According to r²SCAN+rVV10 with HSE06 band edges, a W vacancy in 2H-tungsten telluride (P63/mmc, hexagonal) has a zero phonon line (hole capture at charge -1) of 0.74 eV, a relaxation energy (hole capture at charge -1) of 0.08 eV, an emission peak if radiative (hole capture at charge -1) of 0.66 eV and an emission width at 300 K (hole capture at charge -1) of 0.15 eV.
At the r²SCAN with HSE06 band edges level, Nb on Cu's site in CuNbO3 (C2/m) (site 4g at 0 0.15 0) (remark: further charges may be stable) shows a zero phonon line (hole capture at charge +2) of 1.48 eV, a relaxation energy (hole capture at charge +2) of 0.42 eV, a mean phonon energy (hole capture at charge +2) of 48 meV, a lower bound on the Huang Rhys factor (hole capture at charge +2) of 8.9, a classical barrier to nonradiative capture (hole capture at charge +2) of 0.66 eV and an emission peak if radiative (hole capture at charge +2) of 1.06 eV.